Computed values

1. tetragonal La2CuO2 (No. 139), on the lattice of La2ZnO2: DFT-PBEsol density of states within about 0.2 eV of the Fermi level 0.417 states/eV per atom, Drude plasma energy (mean over directions) 2.871 eV, Drude plasma energy (in the basal plane) 3.477 eV, Drude plasma energy (along c) 0.738 eV, resistivity times mean free path, ρλ (mean over directions) 24.91 10⁻¹⁶ Ω m², resistivity times mean free path, ρλ (in the basal plane) 17.00 10⁻¹⁶ Ω m²